DFT results

1. amorphous Si–B–La–O (21.1 at.% Si, 8.2 at.% B, 6.4 at.% La and 64.2 at.% O): r2SCAN (remark: a learned potential made the glass) static k value 6.55
2. amorphous Ta–Si–O (19.3 at.% Ta, 10.8 at.% Si and 69.9 at.% O): r2SCAN (remark: a learned potential made the glass) static k value 10.5
3. amorphous La–Nb–Ti–O (18.3 at.% La, 11.4 at.% Nb, 4.8 at.% Ti and 65.5 at.% O): r2SCAN with HSE06's shift (remark: a learned potential made the glass) calculated Tauc gap 4.64 eV, n at 633 nm 2.086
4. amorphous Al–Zn–B–Ba–O (29.8 at.% Al, 5 at.% Zn, 4.6 at.% B, 2.1 at.% Ba and 58.6 at.% O): r2SCAN (remark: a learned potential made the glass) static k value 9.50
5. amorphous Ti85Nb15 oxide: r2SCAN with HSE06's shift (remark: a learned potential made the glass) calculated Tauc gap 3.98 eV, n at 633 nm 2.413
6. amorphous Al74Y26 oxide: r2SCAN with HSE06's shift (remark: a learned potential made the glass) calculated Tauc gap 5.81 eV, n at 633 nm 1.773
7. amorphous Si46Sr31Al23 oxide: a learned potential mass density (ρ) 3.163 g/cc, atomic density (N) 68.64 atoms/nm³, average coordination number of the cations 4.966
8. amorphous Zn–In–Sn–Ga–O (26.2 at.% Zn, 11.6 at.% In, 4 at.% Sn, 2.7 at.% Ga and 55.6 at.% O): r2SCAN+rVV10 (remark: a learned potential made the glass) mass density (ρ) 6.120 g/cc, elastic modulus 97.6 GPa, average coordination number of the cations 4.71, mean bond length ⟨d⟩ 2.040 angstrom, energy of formation -1.66 eV atom⁻¹
9. amorphous GeSiSe (atomic ratio Ge:Si:Se = 39:23:38): r2SCAN with HSE06's shift (remark: a learned potential made the glass) n at 1550 nm 3.535
10. amorphous Si–P–Ti–B–O (16.1 at.% Si, 9 at.% P, 4.8 at.% Ti, 2.3 at.% B and 67.8 at.% O): r2SCAN with HSE06's shift (remark: a learned potential made the glass) calculated Tauc gap 4.31 eV, n at 633 nm 1.611
11. amorphous Al68Si20Lu12 oxynitride with 37% N: r2SCAN (remark: a learned potential made the glass) static k value 10.0
12. amorphous Zn–Sn–Mg–O (21.9 at.% Zn, 14.2 at.% Sn, 6.9 at.% Mg and 57.1 at.% O): r2SCAN with HSE06's shift (remark: a learned potential made the glass) n at 633 nm 2.021
13. amorphous SiC:H (17 at.% Si, 46 at.% C and 37 at.% H, 1.843 g/cm3): r2SCAN+rVV10 (remark: a learned potential made the glass) elastic modulus 89.9 GPa, mean bond length ⟨d⟩ 1.761 angstrom, energy of formation 0.143 eV atom⁻¹, hydrostatic pressure 1.7 GPa
14. amorphous Ti54Si38Ta8 oxide: r2SCAN (remark: a learned potential made the glass) static k value 12.8
15. amorphous La–Hf–O–N (27.3 at.% La, 12.9 at.% Hf, 46.1 at.% O and 13.8 at.% N): r2SCAN+rVV10 (remark: a learned potential made the glass) mass density (ρ) 7.177 g/cc, elastic modulus 85.8 GPa, average coordination number of the cations 6.11, mean bond length ⟨d⟩ 2.377 angstrom, energy of formation -3.19 eV atom⁻¹
16. amorphous Si:H (50 at.% Si and 50 at.% H, 1.691 g/cm3): r2SCAN (remark: a learned potential made the glass) static k value 7.78
17. amorphous Zn–In–Sn–Ga–O (12.6 at.% Zn, 9.8 at.% In, 9.3 at.% Sn, 8.9 at.% Ga and 59.3 at.% O): r2SCAN with HSE06's shift (remark: a learned potential made the glass) n at 633 nm 2.056
18. amorphous Ti48Te52 oxide: r2SCAN (remark: a learned potential made the glass) static k value 22.1
19. amorphous Si–La–Al–O–N (19 at.% Si, 11.3 at.% La, 10.1 at.% Al, 38.8 at.% O and 20.9 at.% N): r2SCAN (remark: a learned potential made the glass) static k value 14.2
20. amorphous Ge25Ga14S49.4Se11.6: a learned potential mass density (ρ) 3.445 g/cc, atomic density (N) 39.21 atoms/nm³, average coordination 2.867
21. amorphous Ta58Y25Hf10Al7 oxide: r2SCAN with HSE06's shift (remark: a learned potential made the glass) calculated Tauc gap 4.90 eV, n at 633 nm 2.052
22. amorphous Ti73Ta18Si9 oxide: r2SCAN+rVV10 (remark: a learned potential made the glass) mass density (ρ) 4.586 g/cc, elastic modulus 98.2 GPa, average coordination number of the cations 5.37, mean bond length ⟨d⟩ 1.915 angstrom, energy of formation -3.19 eV atom⁻¹
23. amorphous CoNbBP (atomic ratio Co:Nb:B:P = 57:15:12:16): r2SCAN (remark: a learned potential made the glass) mass density (ρ) 7.939 g/cc, mean coordination number ⟨r⟩ 11.6, mean bond length ⟨d⟩ 2.492 angstrom, energy of formation -0.212 eV atom⁻¹
24. amorphous Si68P23Ge9 oxide: r2SCAN+rVV10 (remark: a learned potential made the glass) mass density (ρ) 2.472 g/cc, elastic modulus 62.6 GPa, average coordination number of the cations 4.07, mean bond length ⟨d⟩ 1.620 angstrom, energy of formation -2.67 eV atom⁻¹
25. amorphous Al–Si–K–Ca–O (16.3 at.% Al, 12.6 at.% Si, 8.8 at.% K, 4.2 at.% Ca and 58.2 at.% O): r2SCAN with HSE06's shift (remark: a learned potential made the glass) calculated Tauc gap 5.86 eV, n at 633 nm 1.550
26. amorphous Si38Ge34Al28 oxide: r2SCAN (remark: a learned potential made the glass) static k value 5.05
27. amorphous GeSbTeSe (atomic ratio Ge:Sb:Te:Se = 25:14:6:55): r2SCAN with HSE06's shift (remark: a learned potential made the glass; this method failed a lab check: Tauc gap, between like materials) calculated Tauc gap 1.32 eV
28. amorphous Sb54Te46: r2SCAN+rVV10 (remark: a learned potential made the glass) mass density (ρ) 5.961 g/cc, elastic modulus 23.6 GPa, mean coordination number ⟨r⟩ 2.76, mean bond length ⟨d⟩ 2.906 angstrom, energy of formation 0.0311 eV atom⁻¹
29. amorphous GeSiTeSe (atomic ratio Ge:Si:Te:Se = 21:6:21:52): r2SCAN with HSE06's shift (remark: a learned potential made the glass) n at 1550 nm 2.686
30. amorphous Hf–Al–La–O (14.5 at.% Hf, 11.5 at.% Al, 11.1 at.% La and 62.9 at.% O): r2SCAN (remark: a learned potential made the glass) static k value 18.3
31. amorphous Si–Ca–B–Y–O (19.1 at.% Si, 9.9 at.% Ca, 5 at.% B, 4.2 at.% Y and 61.8 at.% O): r2SCAN with HSE06's shift (remark: a learned potential made the glass) calculated Tauc gap 6.51 eV, n at 633 nm 1.632
32. amorphous Ta–Si–O (25.6 at.% Ta, 3.5 at.% Si and 70.9 at.% O): r2SCAN (remark: a learned potential made the glass) static k value 16.2